Formula	Space group	Functional	Intraband plasma frequency [eV]	rms Fermi velocity ⟨v_F²⟩^(1/2) [×10⁵ m/s]	ρλ [×10⁻¹⁶ Ω m²]	Smallest principal plasma frequency [eV]	Maximum plasma frequency [eV]	Resistivity–mean free path product along the best axis [×10⁻¹⁶ Ω m²]
Zr3CoGe2	Pnma	r2SCAN	1.65	1.84	36.7	1.15	2.25	20.9